Computed values

When an ordered monolayer of the sulfonic acid C18H38O3S (R-SO3H → RSO3* + ½ H2, R = octadecyl) on unmodified copper (111) (3.64 molecules per nm², 1 per cell) is calculated with r2SCAN+rVV10 on rev-vdW-DF2 geometries (remark: not checked against measurements), the ΔE_rxn per molecule (vs uncoated surface + gas, negative if favourable) is -2.69 eV and the bare-substrate work function is 4.95 eV.
When an ordered monolayer of the phosphonic acid C18H39O3P (R-PO(OH)2 → RPO3* + H2, R = octadecyl) on bare (100) surface of TiN (3.74 molecules per nm², 1 per cell) is calculated with BEEF-vdW on rev-vdW-DF2 geometries (remark: not checked against measurements), the ΔE_rxn per molecule (vs uncoated surface + gas, negative if favourable) is -3.54 eV and the bare-substrate work function is 3.15 eV.
We ran optB88-vdW on rev-vdW-DF2 geometries on an ordered monolayer of the carboxylic acid C9H18O2 (R-COOH → RCOO* + H*, R = octyl, H* on a surface anion) on clean α-Al2O3(0001) surface (2.56 molecules per nm², 1 per cell) (remark: not checked against measurements) and found that its ΔE_rxn per molecule (vs uncoated surface + gas, negative if favourable) is -3.16 eV.
We ran rev-vdW-DF2 on an ordered monolayer of the amine C4H11N (R-NH2 → RNH2*, R = butyl) on bare monoclinic HfO2(-111) (2.29 molecules per nm², 1 per cell) (remark: not checked against measurements) and found that its ΔE_rxn per molecule (vs uncoated surface + gas, negative if favourable) is -1.72 eV and its reaction energy per unit area relative to the uncoated surface and gas-phase molecules (negative = favorable) is -3.9 eV/nm².